First-principles data

With r2SCAN meta-GGA, we obtain for the (100) surface of In3GaTe2Se2 in C2 (8.1 Å film) (remark: doubtful: the cells may differ in a second way, such as a distortion that only some of them made, so their differences needn't come from the stated change) a surface energy of 0.10 J/m².
With DFT (PBE), we obtain for a (11-20)-oriented AuGaSTe surface in R3m, rhombohedral (film 6.4 angstroms in thickness) a surface energy of 0.15 J/m².
With DFT-LDA, we obtain for a (11-20)-oriented CuPt-ordered GaP<sub>0.5</sub>As<sub>0.5</sub> surface (film 3.9 angstroms in thickness) (remark: doubtful: it includes the strain energy of another functional's geometry) a surface energy of 0.71 J/m².
With MACE-MPA-0 (machine-learned potential), we obtain for a (11-20)-oriented ordered In<sub>0.5</sub>Al<sub>0.5</sub>Sb surface in R3m, rhombohedral (film 11.2 angstroms in thickness) a surface energy of 0.45 J/m².
With DFT-LDA, we obtain for the (001) facet of tungsten molybdenum silicide (W<sub>2</sub>MoSi<sub>6</sub>) in C222, orthorhombic (film 13.2 angstroms in thickness) (remark: doubtful: it includes the strain energy of another functional's geometry) a surface energy of 2.34 J/m².
Calculations on the (0001) surface of β-Si3N4 in P63/m (4.4 Å film) with DFT (PBE) (remark: doubtful: it includes the strain energy of another functional's geometry) yield a surface energy of 2.83 J/m². In the lab, Si3N4 (phase not stated) shows a mean surface energy of 1.8 J/m² (clean powder).
With PET-OMAD-S (machine-learned potential), we obtain for a (11-20)-oriented ordered In<sub>0.5</sub>Ga<sub>0.5</sub>P<sub>0.75</sub>As<sub>0.25</sub> surface in R3m, rhombohedral (film 6.1 angstroms in thickness) a surface energy of 0.68 J/m².
With DFT-LDA, we obtain for a (11-20)-oriented ordered Hf<sub>0.5</sub>Zr<sub>0.5</sub>C surface in P-6m2, hexagonal (film 10.0 angstroms in thickness) (remark: doubtful: it includes the strain energy of another functional's geometry) a surface energy of 3.78 J/m².
With EAM (force field), we obtain for a (101)-oriented C16 Zr<sub>2</sub>Ni surface in I4/mcm, tetragonal (film 6.1 angstroms in thickness) a surface energy of 1.90 J/m².
Calculations on a (100)-oriented ordered In<sub>0.8</sub>Al<sub>0.2</sub>P<sub>0.4</sub>As<sub>0.6</sub> surface in C2, monoclinic (film 4.7 angstroms in thickness) with DFT (PBE) (remark: doubtful: it includes the strain energy of another functional's geometry) yield a surface energy of 0.85 J/m².
Calculations on a (111)-oriented L12 TiPd<sub>3</sub> surface in Pm-3m, cubic (film 4.5 angstroms in thickness) with SevenNet-l3i5 (machine-learned potential) yield a surface energy of 1.08 J/m².
Calculations on a (10-10)-oriented NiAs-type titanium monosulfide surface (film 8.3 angstroms in thickness) with DFT (PBEsol) yield a surface energy of 1.36 J/m².
Calculations on the (10-10) facet of Ni-Ag-Cu compound NiAgCu<sub>2</sub> in P-3m1, trigonal (film 6.9 angstroms in thickness) with EAM (force field) yield a surface energy of 1.22 J/m².
Calculations on the (100) facet of Hf-Zr-Cu compound HfZrCu in I4mm, tetragonal (film 4.7 angstroms in thickness) with DFT (PBEsol) yield a surface energy of 2.12 J/m².
With BLYP, we obtain for a (100)-oriented tetragonal zirconia surface (film 5.4 angstroms in thickness) (remark: doubtful: it includes the strain energy of another functional's geometry) a surface energy of 1.41 J/m². Experimentally, ZrO2 (tetragonal, P42/nmc) has a mean surface energy of 0.9 J/m² (powder, nanostructure, surface enthalpy, nanocrystalline, area from XRD crystallite size, oxide melt solution calorimetry).
Calculations on the (110) surface of chalcopyrite CdGeAs2 in I-42d (6.3 Å film) with DFT-LDA (remark: doubtful: it includes the strain energy of another functional's geometry) yield a surface energy of 0.69 J/m².
Calculations on a (11-20)-oriented ordered Mg<sub>0.2</sub>Cd<sub>0.4</sub>Zn<sub>0.4</sub>Te surface in R3m, rhombohedral (film 8.9 angstroms in thickness) with PET-OMat-S+D3(BJ) (machine-learned potential) yield a surface energy of 0.38 J/m².
Calculations on a (100)-oriented NbSiAs surface in P4/nmm, tetragonal (film 8.8 angstroms in thickness) with DFT-LDA (remark: doubtful: it includes the strain energy of another functional's geometry) yield a surface energy of 2.18 J/m².
With DFT (PBEsol), we obtain for a (11-20)-oriented ordered Sc<sub>0.5</sub>In<sub>0.5</sub>N surface in R-3m, rhombohedral (film 6.6 angstroms in thickness) (remark: doubtful: it includes the strain energy of another functional's geometry) a surface energy of 2.06 J/m².
Calculations on the (010) surface of CdAl2SnSb4 in Cm (11.2 Å film) with vdW-DF (remark: doubtful: it includes the strain energy of another functional's geometry) yield a surface energy of 0.45 J/m².
With DFT (PBEsol), we obtain for the (110) facet of zirconium tin sulfide (ZrSnS<sub>4</sub>) in Imma, orthorhombic (film 5.1 angstroms in thickness) a surface energy of 0.41 J/m².
With r2SCAN meta-GGA, we obtain for the (010) surface of WGeSi in Cmcm (8.1 Å film) (remark: doubtful: it includes the strain energy of another functional's geometry) a surface energy of 1.97 J/m².
With MACE-MPA-0 (machine-learned potential), we obtain for a (010)-oriented m-hafnium oxide surface (film 10.4 angstroms in thickness) (remark: doubtful: the cell's symmetry or starting geometry may have kept it from a lower structure) a surface energy of 2.38 J/m².
With DFT (PBEsol), we obtain for the (11-20) surface of wurtzite HgS in P63mc (8.3 Å film) a surface energy of 0.20 J/m².
Calculations on a (100)-oriented Si<sub>3</sub>CGe<sub>2</sub> surface in I-4m2, tetragonal (film 3.6 angstroms in thickness) with DFT (PBEsol) yield a surface energy of 0.90 J/m².
With DFT (PBE), we obtain for the (110) surface of Al in Fm-3m (8.5 Å film) (remark: doubtful: it includes the strain energy of another functional's geometry) a surface energy of 1.02 J/m². Experiment gives Al (Fm-3m) a mean surface energy of 0.98 J/m² (solid-vapor surface).
With DFT (PBEsol), we obtain for a (0001)-oriented corundum-type indium oxide surface in R-3c, rhombohedral (film 4.9 angstroms in thickness) (remark: doubtful: it includes the strain energy of another functional's geometry) a surface energy of 1.17 J/m².
With DFT (PBEsol), we obtain for the (110) surface of TiZrCN in P4/mmm (9.0 Å film) a surface energy of 1.35 J/m².
Calculations on a (11-20)-oriented ordered HgS<sub>0.5</sub>Se<sub>0.5</sub> surface in P3m1, trigonal (film 6.4 angstroms in thickness) with DFT (PBE) (remark: doubtful: it includes the strain energy of another functional's geometry) yield a surface energy of 0.18 J/m².
Calculations on the (10-10) facet of Ag<sub>2</sub>F (silver subfluoride) in P-3m1, trigonal (film 7.5 angstroms in thickness) with DFT-LDA yield a surface energy of 0.95 J/m².
Calculations on the (110) facet of β-brass (CuZn) in Pm-3m, cubic (film 6.2 angstroms in thickness) with PBE+D3 (remark: doubtful: it includes the strain energy of another functional's geometry) yield a surface energy of 1.75 J/m².
With MACE-MPA-0 (machine-learned potential), we obtain for the (11-20) surface of Al2CS in R3m (6.8 Å film) a surface energy of 0.98 J/m².